DFT results

Within PET-OMAD-S (machine-learned potential), tetragonal ordered In$_{0.75}$Ga$_{0.25}$As (P$\bar{4}$m2, #115) ((110)-plane biaxial strain: -0.75%) is found to have a softest optical mode frequency at q = 0 (negative if unstable) of 45.09 cm-1. Within GGA-PBEsol, stannite Cu$_{2}$HgSiTe$_{4}$ (I$\bar{4}$2m, #121) (+3% (110) biaxial strain, out-of-plane dimension fixed) is found to have a softest optical mode frequency at q = 0 (negative if unstable) of 37.67 cm-1. Rb3AuBr2 (Immm) was studied in r²SCAN, where its softest optical mode frequency at q = 0 (negative if unstable) equals 35.46 cm-1. monoclinic Ta$_{2}$Nb$_{7}$ (C2/m, #12) ((100)-plane biaxial strain: -2%) was studied in r²SCAN, where its softest optical mode frequency at q = 0 (negative if unstable) equals 85.43 cm-1. TaAu (P4/nmm) (on the lattice of TaPt) was studied in HSE, where its softest optical mode frequency at q = 0 (negative if unstable) equals 97.23 cm-1. tetragonal zinc cyanamide (I$\bar{4}$2d, #122) (under 6 GPa pressure) was studied in MACE-MPA-0 (machine-learned potential), where its softest optical mode frequency at q = 0 (negative if unstable) equals 40.57 cm-1. Within PET-MAD-S 1.6 (machine-learned potential), orthorhombic Pb$_{2}$HgS$_{3}$ (Cmcm, #63) is found to have a softest optical mode frequency at q = 0 (negative if unstable) of -39.20 cm-1. hexagonal molybdenum phosphide (P$\bar{6}$m2, #187) (+0.75% [11$\bar{2}$0]/[1$\bar{1}$00] shear strain) was studied in MACE-MPA-0 (machine-learned potential), where its softest optical mode frequency at q = 0 (negative if unstable) equals 197.6 cm-1. Within HSE, orthorhombic silicon disulfide (Pna2$_{1}$, #33) ((001)-plane biaxial strain: -0.75%) is found to have a softest optical mode frequency at q = 0 (negative if unstable) of 91.98 cm-1. trigonal RbMgBiBr$_{6}$ (P312, #149) (in the unit cell of CsMgBiBr$_{6}$) was studied in r²SCAN, where its softest optical mode frequency at q = 0 (negative if unstable) equals 32.91 cm-1. trigonal ordered Hf$_{0.25}$Ti$_{0.75}$S$_{0.75}$Se$_{1.25}$ (P3m1, #156) was studied in HSE06+D3(BJ), where its softest optical mode frequency at q = 0 (negative if unstable) equals 23.85 cm-1. Within GGA-PBEsol, Cd2HgSe2Te (P3m1) is found to have a softest optical mode frequency at q = 0 (negative if unstable) of 23.65 cm-1, an average lattice thermal conductivity at 300 K of 1.782 W/m·K, a basal-plane (⊥ c) lattice thermal conductivity at T = 300 K of 1.888 W/m·K, a lattice thermal conductivity parallel to c (300 K) of 1.569 W/m·K and an isotropic average of the lattice thermal conductivity tensor at 300 K in the absence of isotopic disorder of 1.794 W/m·K.